Computed values

compound; case; method; remark; result
Ru(CH₂CHCHCH₂)(CO)₃* dissociation to Ru(CH₂CHCHCH)(CO)₃* + H* at the (0001) surface of ruthenium; -; harmonic transition-state theory on r2SCAN+rVV10//rev-vdW-DF2; the same calculation in rev-vdW-DF2 missed its lab check on barriers; "log10(k_f/s⁻¹) at 200 °C 11.2; log10(k_f/s⁻¹) at 300 °C 11.5; log10(k_f/s⁻¹) at 400 °C 11.8; log10(k_rev/s⁻¹) at 300 °C, per site at unit coverages 7.3; base-10 logarithm of the reactive sticking coefficient at 300 °C 0.0"
beta-Ga₂O₃; missing O atom neighboring C substituting for O, most stable configuration of each charge state; DD-r2SCAN; "its two charges lie on unlike sites or axes; not checked against measurements"; "trap level E_t − E_v (0/2-) 4.48 eV; pressure coefficient of ε(0/-2) − E_V -4 meV/GPa; d[E_C − ε(0/-2)]/dP 49 meV/GPa"
NiAl (CsCl prototype), Σ3 (112)[1-10] symmetric tilt grain boundary, Zr on Al site; Γ = 1/0.80 atoms/nm²; RPBE; not checked against measurements; change in Griffith work of interfacial separation per solute atom (Rice-Wang, negative if embrittling), solute at the energetically preferred site on either fracture surface -0.51 eV
tetragonal (P42/nmc) Hf0.5Zr0.5O2 with uncompensated vacancies on 1.56% of the O sites; stress-free, one quasi-random Hf16Zr16O63 cell; LDA; not checked against measurements; average ion-clamped dielectric constant ε_∞ 5.65